| compound | theory | remark | zero-point correction to the barrier for crossing the sheet from where the species lands [eV] |
|---|---|---|---|
| one O atom on free-standing graphene with a six-atom hole (one ring) whose 6 rim atoms each carry one F | r²SCAN+rVV10 | only between two bound sites, not for getting free | 0.00 |